First-principles data

1. reduced-density amorphous InGaZnO4 (ρ = 4.75 g cm⁻³), O atom (bonded to 2 In, 1 Ga and 1 Zn; 2.73 Å from the defect) at an O vacancy holding one H (charge +1; as H on metal; the missing O was bonded to 1 In, 1 Ga and 2 Zn; nearest metals Zn at 1.7 Å, Zn at 1.9 Å, Ga at 2.2 Å, In at 2.5 Å and Zn at 3.1 Å): HSE06 on r2SCAN geometries (remark: such values missed their lab check; a learned potential made the glass) oxygen-17 quadrupolar coupling C_Q -3.12 MHz
2. amorphous In-Ga-Zn-O (In:Ga:Zn = 4:2:3), O atom (bonded to 3 In and 1 Ga; 2.94 Å from the defect) at an O vacancy holding two H (charge +2; as one H on metal and a hydroxyl; the missing O was bonded to 3 In; nearest metals In at 2.0 Å, In at 2.2 Å, In at 2.2 Å, Ga at 3.0 Å and Zn at 3.1 Å): DFT (r2SCAN) (remark: such values missed their lab check; a learned potential made the glass) oxygen-17 quadrupolar coupling C_Q 2.48 MHz, η (EFG) 0.34
3. amorphous In-Ga-Zn-O (In:Ga:Zn = 1:2:1), O atom (bonded to 3 In and 1 Ga; to 2 In and 1 Ga without the defect; 2.60 Å from the defect) at an O vacancy (charge 0; the missing O was bonded to 1 In and 2 Ga; nearest metals In at 1.6 Å, Ga at 1.7 Å, Ga at 2.9 Å, In at 3.1 Å and Zn at 3.4 Å): HSE06 on r2SCAN geometries (remark: such values missed their lab check; a learned potential made the glass; includes a lasting rearrangement of the glass) oxygen-17 quadrupolar coupling C_Q -2.14 MHz
4. amorphous In-Ga-Zn-O (In:Ga:Zn = 1:3:2), O atom (bonded to 1 Ga and 2 Zn; 2.63 Å from the defect) at an O vacancy holding one H (charge -1; as H on metal; the missing O was bonded to 3 Ga; nearest metals Ga at 1.6 Å, Ga at 1.8 Å, Ga at 2.1 Å, Ga at 3.4 Å and Ga at 3.6 Å): LAK on r2SCAN geometries (remark: such values missed their lab check; a learned potential made the glass; metals trap two of the electrons, and in HSE06 such forms are almost never as stable as charge +1) oxygen-17 quadrupolar coupling C_Q 5.19 MHz
5. amorphous In-Zn oxide (In:Zn = 1:1), O atom (bonded to 2 In and 2 Zn at 1.98 to 2.38 Å), defect-free, quenched sample 3: r2SCAN with semicore states (remark: such values missed their lab check; a learned potential made the glass) oxygen-17 quadrupolar coupling C_Q 1.69 MHz
6. amorphous In-Ga-Zn oxide (In:Ga:Zn = 2:1:1), O atom (bonded to 1 In, 1 Ga and 2 Zn at 1.89 to 2.14 Å), defect-free, quenched sample 7: DFT (r2SCAN) (remark: such values missed their lab check; a learned potential made the glass) oxygen-17 quadrupolar coupling C_Q 3.28 MHz, η (EFG) 0.48
7. amorphous In-Ga-Zn-O (In:Ga:Zn = 1:1:4), O atom (neighbours Ga at 1.90 Å (which has 5 O), In at 2.10 Å (6 O), Zn at 2.11 Å (4 O), Zn at 2.20 Å (4 O); 2.79 Å from the defect) at an O vacancy (charge 0; the missing O was bonded to 1 Ga and 3 Zn; nearest metals Zn at 1.5 Å, Ga at 1.6 Å, Zn at 2.2 Å, Zn at 2.6 Å and Zn at 2.8 Å): DFT (r2SCAN) (remark: such values missed their lab check; a learned potential made the glass; includes a lasting rearrangement of the glass) oxygen-17 quadrupolar coupling C_Q 3.39 MHz, η (EFG) 0.79
8. amorphous ternary oxide containing indium and zinc in a mole ratio of 1 to 3, O atom (bonded to 1 In and 3 Zn; 3.31 Å from the defect) at an O vacancy (charge 0; the missing O was bonded to 4 Zn; nearest metals Zn at 1.5 Å, Zn at 1.9 Å, Zn at 2.2 Å, Zn at 2.3 Å and Zn at 3.3 Å): DFT (r2SCAN) (remark: such values missed their lab check; a learned potential made the glass; includes a lasting rearrangement of the glass) oxygen-17 quadrupolar coupling C_Q 2.70 MHz, η (EFG) 0.20